## amorphous In-Zn-O with In:Zn = 1:5, H atom (neighbours Zn at 1.76 Å (which has 2 O), Zn at 1.78 Å (4 O), Zn at 2.12 Å (4 O); nearest O at 2.55 and 2.62 Å) at an O vacancy with one H 2.7 Å away (charge -1; as H on metal; the missing O was bonded to 4 Zn; the metals nearest to the vacant site are Zn at 1.6 Å, Zn at 1.7 Å, Zn at 1.7 Å, Zn at 2.8 Å and Zn at 3.1 Å)
r2SCAN results
remark: such values missed their lab check, which had only other elements; a learned potential made the glass; metals trap two of the electrons, and in HSE06 such forms are almost never as stable as charge +1
²H quadrupolar coupling constant (C_Q): -0.035 MHz
asymmetry ηQ of the quadrupole coupling tensor: 0.49

## SiC in P6_3mc, Li occupying an interstitial site at a (6,2) double Shockley fault lying in the (0001) plane, 4H polytype, Zhdanov notation read towards the Si face, charge state +1
HSE06 on r2SCAN geometries (VASP) results
remark: not checked against measurements; the roomier sites of the hexagonal layers at the fault's edges weren't tried; uncertain by about 0.01 eV from the potential step across the fault
E_seg to the most favorable site near the polar fault's center, referenced to the side where the guest is lower in energy (negative = binding): 0.009 eV

## ScF3(100) at its fivefold site, ligand transfer F* + HCOOH → HCOO* + HF, which hands HCOO to a top Sc atom (originally bonded to 5 F), cell area 1.62 nm²
transition-state theory on RPBE//r2SCAN+rVV10 results
remark: r2SCAN+rVV10 missed its lab check on barriers; a lower path may exist
log10 of the rate per empty site in s⁻¹ for gas-phase reactant at 1 Torr crossing the barrier at 350 °C: -8.1
log10(k/s⁻¹) from the adsorbed state at 150 °C: -10.3
log10(k/s⁻¹) from the adsorbed state at 250 °C: -5.9
log10(k/s⁻¹) from the adsorbed state at 350 °C: -3.0

## niobium nitride Nb2N in P-31m, interstitial Mn atom
r2SCAN results
remark: not checked against measurements; it pushes an atom of N off its site
dissolution energy of Mn, referenced to bulk Mn: 4.82 eV

## amorphous Ga-Zn oxide (Ga:Zn = 1:1), O atom (bonded to 1 Ga and 2 Zn; 3.81 Å from the defect) at an O vacancy with one H 3.9 Å away (charge -1; as H on metal; the missing O was bonded to 3 Ga; the metals nearest to the vacant site are Ga at 1.3 Å, Ga at 1.5 Å, Zn at 1.8 Å, Zn at 3.2 Å and Zn at 3.3 Å)
r2SCAN results
remark: such values missed their lab check; a learned potential made the glass; metals trap two of the electrons
¹⁷O quadrupolar coupling constant C_Q: 4.39 MHz
asymmetry ηQ of the quadrupole coupling tensor: 0.69

## hafnium zirconium oxide HfZrO4 in Pc, defect pair of a F dopant on an O site and a N dopant on an O site, polar orthorhombic phase, Hf and Zr in alternate (001) planes, charge +1, spin 1/2, on the O site with 1 Hf and 2 Zr at a mean 2.11 Å and the O site with 2 Hf and 1 Zr at a mean 2.11 Å, about C1 symmetry, nucleus: Hf with 5 O at 2.04 to 2.20 Å, 1 N at 2.17 Å and 1 F at 2.31 Å, 2.17 Å from the atom with the most spin
HSE06 results
remark: this charge is never the stable one; the isotropic part lacks core polarization
isotropic hyperfine coupling constant of ¹⁷⁷Hf: -17.5 MHz
¹⁷⁷Hf anisotropic hyperfine parameter b (A∥ = a + 2b): -0.74 MHz

## amorphous Ga-Zn-O with Ga:Zn = 2:1, Zn atom (bonded to 4 O; 3.34 Å from the defect) at an O vacancy with two H 3.4 and 5.8 Å away (charge +2; as one H on metal and a hydroxyl; the missing O was bonded to 2 Ga and 1 Zn; the metals nearest to the vacant site are Ga at 1.7 Å, Ga at 2.0 Å, Zn at 2.2 Å, Ga at 3.3 Å and Zn at 3.4 Å)
r2SCAN results
remark: not checked against measurements; a learned potential made the glass; includes a lasting rearrangement of the glass; without the cell's charged background, about 0.2 eV higher per unit of positive charge; with the core hole its sign may differ
initial-state Zn 1s binding energy relative to the average for zinc in the defect-free film: -0.10 eV
initial-state chemical shift of the Zn 1s XPS binding energy from the same atom's defect-free value: 0.11 eV

## amorphous In-Ga-O with In:Ga = 1:1, In atom (neighbours O at 2.01, 2.07, 2.13, 2.15 and 2.30 Å; nearest metal Ga at 3.03 Å; 2.38 Å from the defect) at an O vacancy (charge +2; the missing O was bonded to 3 In and 1 Ga; nearest metals In at 2.4 Å, In at 2.5 Å, Ga at 2.7 Å, In at 2.7 Å and Ga at 3.2 Å)
HSE06 ΔSCF on r2SCAN geometries results
remark: not checked against measurements; a learned potential made the glass; the structure isn't a minimum in HSE06; without the cell's charged background, about 0.2 eV higher per unit of positive charge
EB(In 3d) − ⟨EB(In 3d, defect-free film)⟩: 0.21 eV

## OH/H-terminated Si(100)-(2×1) (one of each per dimer, all OH on the same side of the dimer row), N atom (in C12H31MoN4; bonded to 2 C and Mo; accepting an H bond from O) of reacted Mo(NtBu)2(NMe2)2 (turned into C12H31MoN4 (with H from the slab, on O)), coverage 0.42 × 10¹⁴ cm⁻²
r2SCAN on r2SCAN+rVV10 geometries results
remark: the surface is metastable, as it has a lower form; other products may be lower
ground-state partial charge on N from Bader analysis: -1.20 e
final-state Bader charge of N, including the core-hole charge: -1.17 e
ΔN_Bader of the adsorbate (core-hole state minus ground state, overestimates charge transfer): 0.18

## Pd2Si in P-62m, Ti migration by the vacancy mechanism, on Pd's site, paired with a vacancy of Pd
PBEsol on r2SCAN geometries results
remark: not checked against measurements
binding energy of the solute–vacancy pair (positive values mean binding): 0.11 eV

## amorphous In-Zn-O with In:Zn = 1:2, O atom (bonded to 2 In and 2 Zn at 1.96 to 2.23 Å), pristine structure from quench run 4
LAK on r2SCAN geometries results
remark: such values missed their lab check; a learned potential made the glass
¹⁷O quadrupolar coupling constant C_Q: -2.23 MHz

## Ni(111) with one atom added on the surface, reaction Ni(HCOO)* → Ni(HCOO)(g) at the added Ni atom (originally bonded to 3 Ni), cell area 1.30 nm²
RPBE//r2SCAN+rVV10 results
remark: not checked against measurements
E_des of the etch product: 2.53 eV

## single hafnium adatom at an A-type step, with its square microfacet, on Rh(111)
r2SCAN+rVV10 results
remark: this method missed its lab check on barriers; the slab's magnetism may be an artefact
upper-terrace diffusion barrier (hopping): 0.309 eV
barrier to adatom hopping along the ascending step edge, on the lower terrace side: 0.446 eV
step-descent barrier by hopping, from the upper step edge: 0.978 eV
ΔEES for the hopping mechanism, ETS(descent) − ETS(terrace): 1.023 eV
step-down diffusion barrier via atomic exchange, relative to the upper-edge site: 0.339 eV
Ehrlich–Schwoebel barrier for exchange (step-descent saddle energy minus terrace saddle energy): 0.384 eV

## bare Al(111), C atom (bonded to 3 H and N; one of 8 alike) of intact adsorbed Hf(NMe2)4, coverage 0.91 per nm²
r2SCAN ΔSCF on r2SCAN+rVV10 geometries results
remark: not checked against measurements; the hole is probably overscreened in this small cell
core-level C 1s binding-energy shift (relative to C bonded to 3 H and N in gaseous Hf(NMe2)4, a mean over 8 such atoms, after adding the adsorbate-free surface's work function): -1.02 eV
final-state (screening) part of the C 1s shift (relative to C bonded to 3 H and N in gaseous Hf(NMe2)4, a mean over 8 such atoms, after adding the adsorbate-free surface's work function): -2.06 eV

## single Ag adatom on the Ru(10-10) surface
transition-state theory on RPBE with PBEsol's prefactor results
remark: the same calculation in r2SCAN+rVV10 missed its lab check on barriers; the program warned about an electronic state; the slab's magnetism may be an artefact
per-path rate constant for hopping in the direction with the second-lowest barrier at 25 °C: 51000 s⁻¹
per-path rate constant for hopping in the direction with the second-lowest barrier at 100 °C: 1.7e+06 s⁻¹
per-path rate constant for hopping in the direction with the second-lowest barrier at 250 °C: 9e+07 s⁻¹
per-path rate constant for hopping in the direction with the second-lowest barrier at 400 °C: 8.2e+08 s⁻¹

## m-ZrO2, defect pair of a Sr dopant on a Zr site and an O vacancy defect, charge -1, spin 1/2, on the O site with 3 Zr at a mean 2.09 Å, about C1 symmetry, nucleus: Zr with 6 O at 2.00 to 2.28 Å, 3.59 Å from the atom with the most spin
PBEsol on HSE06 geometries results
site spin magnetisation (Voronoi-cell integration): 0.228 electrons

## surface reaction CHCCHCHCHC_ads → CCHCHCHCC_ads + H_ads on RuAl(110), Al/Ru termination
harmonic transition-state theory on RPBE//rev-vdW-DF2 results
base-10 logarithm of the forward reaction rate constant in s⁻¹ at 200 °C: 6.5
base-10 logarithm of the forward reaction rate constant in s⁻¹ at 300 °C: 7.8
base-10 logarithm of the forward reaction rate constant in s⁻¹ at 400 °C: 8.7
300 °C reverse rate constant per site at unit coverages, log10(k/s⁻¹): 7.1

## bare (110)-oriented Mo, band of the bend of CH bonded to two C and two Mo (mixed with the C-C stretch of CH bonded to two C and two Mo; the 6th highest in wavenumber of 7 such; 4 modes per cell) at the reacting site before the step C5H5* + H* → CpH (earlier: CpH dissociates at a bond to H), simulation cell of 1.1 nm²
r2SCAN+rVV10 results
remark: such values missed their lab check in r2SCAN+rVV10
minimum harmonic wavenumber among the band's modes: 879 cm⁻¹
harmonic wave number of the uppermost mode in the band: 933 cm⁻¹

## clean CoSi2(111) surface with Si–Co–Si trilayer termination, C atom (bonded to 3 H and C) of intact adsorbed HNEtMe, coverage 0.91 × 10¹⁴ cm⁻²
r2SCAN ΔSCF on r2SCAN+rVV10 geometries results
remark: not checked against measurements
initial-state part of the C 1s shift (relative to C bonded to 3 H and C in gaseous HNEtMe, after adding the adsorbate-free surface's work function): 1.92 eV

## gaseous BF(NH2), name: amidofluoroboron
binary-encounter-Bethe (BEB) theory on G0W0 levels//ωB97X-D3(BJ) results
remark: this method missed its lab check
maximum total electron ionization cross section σ_max: 5.55 Å²

## amorphous Ga-Zn-O with Ga:Zn = 5:1, Ga atom (bonded to 5 O; 3.69 Å from the defect) at an O vacancy (charge +2; the missing O was bonded to 3 Ga; nearest metals Ga at 1.9 Å, Ga at 2.2 Å, Ga at 2.3 Å, Ga at 3.0 Å and Ga at 3.5 Å)
r2SCAN results
remark: not checked against measurements; a learned potential made the glass; without the cell's charged background, about 0.2 eV higher per unit of positive charge; with the core hole its sign may differ
initial-state Ga 1s binding energy relative to the average for gallium in the defect-free film: -0.03 eV
initial-state chemical shift of the Ga 1s XPS binding energy from the same atom's defect-free value: 0.03 eV

## wurtzite ZnO in P6_3mc, defect pair of a Cu dopant on a Zn site and a Sn dopant on a Zn site, charge +2, spin 1/2, about C1 symmetry, nucleus: O with 1 Cu at 1.89 Å and 3 Zn at 1.95 to 2.01 Å, 1.89 Å from the atom with the most spin
DD-PBE0 on HSE06 geometries results
¹⁷O A_iso: -18.1 MHz
¹⁷O dipolar hyperfine coupling T (A∥ = a_iso + 2T): -12.2 MHz
¹⁷O quadrupole coupling constant: -1.07 MHz
site spin magnetisation (Voronoi-cell integration): 0.067 electrons

## Si2N2O in Cmc21, Sc on Si's site, charge 0, spin 1/2, about C1 symmetry, nucleus: Sc with 1 O at 1.87 Å and 4 N at 1.98 to 2.86 Å, part of the defect, 2.19 Å from the atom with the most spin
HSE06 results
site spin magnetisation (Voronoi-cell integration): -0.008 electrons
s-orbital spin population in the atom's PAW sphere: -0.002 electrons
PAW-sphere p spin population of the atom: -0.002 electrons
d-projected spin magnetization within the atom's PAW sphere: -0.009 electrons

## NH2 adsorbed on AlN(0001), with three F for every four top Al atoms, coverage 1.00 per nm², intact
HSE06-D3//r2SCAN+rVV10 results
remark: not checked against measurements; the slab has an unscreened polarization field; a bond of the surface opens
ΔE_ads (negative means binding): -2.31 eV

## metathesis reaction MoH2(O)Cl2 + BH3 → MoH3(O)Cl + BH2Cl in the gas phase
collision-limit rate theory on r2SCAN-D4//ωB97X-D3(BJ) results
remark: not checked against measurements; no saddle was found, and the real rate may be far lower; the pair may lose H2 instead
log10 of an upper bound on the high-pressure-limit rate coefficient in cm³ molecule⁻¹ s⁻¹ at 100 °C: -9.2
log10 of an upper bound on the high-pressure-limit rate coefficient in cm³ molecule⁻¹ s⁻¹ at 200 °C: -9.2
log10 of an upper bound on the high-pressure-limit rate coefficient in cm³ molecule⁻¹ s⁻¹ at 300 °C: -9.2
log10 of an upper bound on the high-pressure-limit rate coefficient in cm³ molecule⁻¹ s⁻¹ at 400 °C: -9.1

## Ge-I, Ga–vacancy pair, at the measured lattice, charge -2, spin 1/2, about Cs symmetry, nucleus: Ge with 3 Ge at 2.49 to 2.52 Å, with the most spin, mean of 2 alike
HSE06 results
remark: probably depends on the cell's size; sensitive to the k-mesh; the isotropic part lacks core polarization
germanium-73 hyperfine tensor eigenvalue closest to zero: -155 MHz
⁷³Ge hyperfine principal value A2 (ordered by magnitude): -156 MHz
germanium-73 hyperfine interaction along the principal axis of strongest coupling: -177 MHz

## amorphous In-Ga oxide (In:Ga = 3:1), O atom (bonded to 2 In and 1 Ga at 1.83 to 2.10 Å), defect-free, quenched sample 7
LAK on r2SCAN geometries results
remark: such values missed their lab check; a learned potential made the glass
¹⁷O quadrupolar coupling constant C_Q: 4.58 MHz

## 2H-WSe2 in P6_3/mmc, defect pair of a P dopant on a Se site and a Ta dopant on a W site, 2H polytype, at the measured lattice, charge 0, Cs symmetry, local vibrational mode: the highest of 3
r2SCAN results
harmonic frequency ω: 376 cm⁻¹

## amorphous HfO2 surface at a coverage of 6.7 F atoms per nm², Si atom (bonded to H and 3 C) of intact adsorbed SiHMe3, coverage 0.84 × 10¹⁴ cm⁻²
HSE06 ΔSCF on r2SCAN+rVV10 geometries results
remark: its lab check passed, but had no case like this; one small patch, and a learned potential made the glass; the surface is metastable, as it has a lower form
Si 2p3/2 core-level binding energy (CLBE, from the surface's pre-adsorption vacuum level, aligned to one measured peak): 106.42 eV

## dissociation of adsorbed AlH(CH3)2 into adsorbed Al(CH3)2 and H on CH3-precovered Al/Co-terminated CoAl(110) (6.6 CH3/nm²), A = 0.91 nm²
optB88-vdW//rev-vdW-DF2 results
remark: the same calculation in rev-vdW-DF2 missed its lab check on clean surfaces' barriers; the layer rearranges into a higher form than its reference, and a lower one may exist; an adsorbed state may be short-lived
transition-state energy relative to the separately adsorbed products: 0.07 eV

## cubic ZnTe, Bi dopant on a Te site
r2SCAN+rVV10 with HSE06 band edges results
remark: this method missed its lab check on levels
ZPL energy for electron capture by the 0 charge state: 1.66 eV
lattice relaxation energy for electron capture by the 0 charge state: 0.16 eV
mean phonon energy of the q → q − 1 electron-capture transition with q = 0: 21 meV
lower-bound Huang-Rhys factor for capture of an electron by the defect with charge 0: 7.6
classical CC-diagram barrier to nonradiative electron trapping by a defect of charge 0: 3.48 eV
full width at half maximum of the emission band at 300 K for electron capture at charge 0: 0.22 eV

## amorphous Ru36Mo24N40 (a-Ru36Mo24N40), melt-and-quench method
PBEsol results
remark: some light atoms bonded to each other; not fully relaxed; a learned potential made the glass
density of states at the Fermi energy N(EF): 0.59 states/(eV atom)